Simulation summary

| Formula | Space group | Method | Result |
|---|---|---|---|
| orthorhombic MgThSe3 | Cmcm, #63 | r2SCAN | minimum Mg–Se interatomic distance 2.58 Å; minimum Th–Se interatomic distance 2.94 Å |
| ErRuGe | Pnma | r2SCAN | size of the Ge NMR quadrupolar coupling C_Q 27.8 MHz; maximum germanium nuclear quadrupole resonance (NQR) frequency 4.62 MHz |
| CsPdTc2O8 | C2/m | r2SCAN | V/N 18.4 Å3/atom |
| tetragonal CaCr2As2 | I4/mmm, #139 | r2SCAN | volume dependence of the magnetic moment, ∂ln m/∂ln V 0.53; bulk modulus B 61.4 GPa |
| Sr3Pd2Bi4 | C2/m | r2SCAN+rVV10 | maximum ρλ over the transport axes 297 ×10⁻¹⁶ Ω m² |
| monoclinic C3H5CuN4S | P21/c, #14 | r2SCAN+rVV10 | elastic constant C46 -0.1 GPa |
| Ca2CoNbO6 | P21/c | r2SCAN+U | electron effective mass m* 0.79 m_e |
| C10H8I2N2O2Pb | C2/c | r2SCAN+rVV10 | modulus of rigidity 5.3 GPa; E-modulus 14.0 GPa; Poisson's ratio 0.32; mass per unit volume 3.17 g/cm3; bulk modulus B 12.6 GPa; universal elastic anisotropy index 1.7 |
| tetragonal MoFeCoNi | I-4m2, #119 | r2SCAN | formation enthalpy 0.08 eV atom⁻¹ |
| triclinic Cs4Ga2Se5 | P-1, #2 | r2SCAN+rVV10 shifted to the HSE06 gap | static refractive index n(0) 2.09; ion-clamped dielectric constant 4.35; refractive index at 589 nm 2.18; static electronic birefringence 0.107; optical anisotropy Δn (589 nm) 0.124; Abbe number (ν_d) 15 |
| trigonal Li2ZrBr6 | P-31m, #162 | r2SCAN+rVV10 | electron density-of-states effective mass 10 m_e; conduction band effective density of states N_c at 300 K 8.4e+20 cm^-3; energy separation between the two lowest conduction bands 0.03 eV; effective mass of holes 1.3 m_e; hole density-of-states effective mass 2.5 m_e; N_V (300 K) 1e+20 cm^-3 |
| tetragonal BaCe2ZnS5 | I4/mcm, #140 | r2SCAN | electron effective mass m* 1.10 m_e |
| monoclinic CuC4ONH7Cl | C2/m, #12 | HSE06 | computed E_g (direct) 4.20 eV; computed band gap including spin-orbit coupling 4.13 eV |
| Ba2Sr3Al5Ge | P-6m2 | r2SCAN | barium electric field gradient (V_zz) -1.92 ×10²¹ V/m²; EFG asymmetry parameter η at the Ba site 0.00; size of the Ba NMR quadrupolar coupling C_Q 10.9 MHz; maximum barium nuclear quadrupole resonance (NQR) frequency 5.47 MHz; germanium electric field gradient (V_zz) 2.08 ×10²¹ V/m²; EFG asymmetry parameter η at the Ge site 0.00 |
| orthorhombic AgGeTe2 | Pmn21, #31 | HSE06 | computed band gap including spin-orbit coupling 0.00 eV |
| tetragonal BaRhIrSi2 | I-4m2, #119 | r2SCAN | n(Ba 5p) per atom summed over filled states 6.0; mean energy of the filled barium 5p states measured from the Fermi level -13.71 eV; n(Rh 4d) per atom summed over filled states 8.4; mean energy of the filled rhodium 4d states measured from the Fermi level -3.39 eV; n(Ir 5d) per atom summed over filled states 8.2; mean energy of the filled iridium 5d states measured from the Fermi level -3.62 eV |
| monoclinic La3Ni2Zn | P21/c, #14 | r2SCAN | formation enthalpy -0.27 eV atom⁻¹ |
| tetragonal TiFe2B2 | I4/mmm, #139 | r2SCAN | computed band gap E_g 0.00 eV |
| orthorhombic Sc2AuSi | Amm2, #38 | r2SCAN | imaginary part of the interband dielectric function at 0.5 eV 33; imaginary part of the interband dielectric function at 0.75 eV 23; imaginary part of the interband dielectric function at 1 eV 29; imaginary part of the interband dielectric function at 1.25 eV 23; imaginary part of the interband dielectric function at 1.5 eV 27; imaginary part of the interband dielectric function at 2 eV 22 |
| monoclinic C4H18Cl4CoN8O4 | P21/c, #14 | r2SCAN+rVV10 | mean Bader effective charge Q_B of Co 1.30 e; mean Bader effective charge Q_B of C 1.94 e; mean Bader effective charge Q_B of O -1.26 e; mean Bader effective charge Q_B of N -1.32 e; mean Bader effective charge Q_B of H 0.53 e; mean Bader effective charge Q_B of Cl -0.73 e |
| orthorhombic CaMo2B6 | Immm, #71 | r2SCAN | lightness in the CIE L*a*b* color space 74; CIELAB a* 2; CIELAB b* 5; C* 5 |
| monoclinic Tl2H2S | C2/m, #12 | r2SCAN+rVV10 | electron effective mass m* 0.34 m_e |
| orthorhombic LiTl2SnBr5 | Cmc21, #36 | r2SCAN+rVV10 | formation energy relative to the convex hull 18 meV atom⁻¹; energy of cohesion 2.99 eV atom⁻¹; mass per unit volume 5.59 g/cm3; formation enthalpy with spin-orbit coupling -1.038 eV atom⁻¹ |
| monoclinic MnCrNbTe4 | Cm, #8 | r2SCAN | n(Te 5s) per atom summed over filled states 1.8; mean energy of the filled tellurium 5s states measured from the Fermi level -11.68 eV; n(Te 5p) per atom summed over filled states 4.5; mean energy of the filled tellurium 5p states measured from the Fermi level -3.33 eV |